DFT results

compound & symmetry & case & functional & remark & result & experimental value \\
\hline
ScLuY2O6 & I-42m & - & GGA-PBE & doubtful & directionally averaged hole effective mass (harmonic mean) 1.207 m_0 & - \\
chalcopyrite AgGaS2 & I-42d & +1% biaxial strain in the (001) plane & GGA-PBE & - & directionally averaged hole effective mass (harmonic mean) 0.404 m_0; ΔE vs. the undeformed cell 0.762 meV/atom; average in-plane stress (σxx + σyy)/2 (tensile > 0) 0.601 GPa & - \\
KScSiO4 & P63 & - & r²SCAN & - & directionally averaged hole effective mass (harmonic mean) 2.751 m_0 & - \\
TiSiO4 (titanium orthosilicate) & Cmmm & - & GGA-PBE & - & directionally averaged hole effective mass (harmonic mean) 1.781 m_0 & - \\
Al3As2Sb & I-4m2 & -0.75% uniaxial strain along [001] & r²SCAN & - & directionally averaged hole effective mass (harmonic mean) 0.242 m_0; ΔE vs. the undeformed cell 0.310 meV/atom; uniaxial stress (tension positive) -0.527 GPa & - \\
SnSi7C8 & P3m1 & - & GGA-PBE & - & directionally averaged hole effective mass (harmonic mean) 0.618 m_0 & - \\
AsBiSe2Te & R3m & - & PBE+D3(BJ) & doubtful: the gap is so narrow that the bands may be inverted & directionally averaged hole effective mass (harmonic mean) 0.122 m_0 & - \\
Pb2ZrTiO6 (lead zirconate titanate 50/50) & Pmm2 & +1% biaxial strain in the (001) plane, other dimensions held & LDA+U & doubtful & directionally averaged hole effective mass (harmonic mean) 0.566 m_0 & - \\
CdZn3O4 & Cm & +1% biaxial strain in the (100) plane & PBE+D3 & - & directionally averaged hole effective mass (harmonic mean) 0.269 m_0 & - \\
GeSi5 & P3m1 & +2% uniaxial strain along [0001] & GGA-PBE & - & directionally averaged hole effective mass (harmonic mean) 0.192 m_0; ΔE vs. the undeformed cell 4.329 meV/atom; uniaxial stress (tension positive) 3.331 GPa & - \\
NiO & R-3m & -1.2% uniaxial strain along [0001] & GGA-PBEsol & - & directionally averaged hole effective mass (harmonic mean) 0.852 m_0; largest local magnetic moment (spin contribution) 1.263 μ_B; ΔE vs. the undeformed cell 0.609 meV/atom; uniaxial stress (tension positive) -1.765 GPa & unstrained NiO (NaCl type, rhombohedrally distorted, R-3m): ordered moment 1.8 μB (for Ni); unstrained NiO (rocksalt, Fm-3m): hole mass 6 m_e \\
Hf2TeSeS2 & - & freestanding sheet & r²SCAN & - & directionally averaged hole effective mass (harmonic mean) 0.236 m_0 & - \\